Simulation summary

At the r2SCAN on HSE06 geometries level, P on Hf's site in monoclinic HfO2 (P21/c) (charge 0, spin 1/2, about C1 symmetry, nucleus: O with 3 Hf at 2.06 to 2.16 Å, 2.76 Å from the atom with the most spin) (remark: this charge is never the stable one; in a test radical the isotropic part was over 25% off the all-electron value) shows an a_iso(¹⁷O) of -16.5 MHz and a ¹⁷O dipolar hyperfine coupling T (A∥ = a_iso + 2T) of -4.24 MHz.
According to DD-PBE0 on HSE06 geometries, the Cu_{i} defect in α-quartz silica (#154) (charge 0, spin 1/2, about C2 symmetry, nucleus: O with 2 Si at 1.62 Å, 4.57 Å from the atom with the most spin, mean of 2 alike) (remark: this charge is never the stable one) has an a_iso(¹⁷O) of -4.43 MHz, a ¹⁷O dipolar hyperfine coupling T (A∥ = a_iso + 2T) of -1.10 MHz, a nuclear quadrupole coupling constant of ¹⁷O of -5.05 MHz and a spin density integrated over the atom's Voronoi cell of 0.006 electrons.
According to PBEsol on HSE06 geometries, the C_{Al}-H_{i} complex in corundum (aluminum oxide) (charge +1, spin 1/2, about C1 symmetry, nucleus: O with 1 C at 1.38 Å and 3 Al at 1.97 to 2.17 Å, 1.38 Å from the atom with the most spin) (remark: this charge is never the stable one) has an a_iso(¹⁷O) of -11.3 MHz, a ¹⁷O dipolar hyperfine coupling T (A∥ = a_iso + 2T) of -14.1 MHz, a nuclear quadrupole coupling constant of ¹⁷O of -8.51 MHz and a spin density integrated over the atom's Voronoi cell of 0.077 electrons.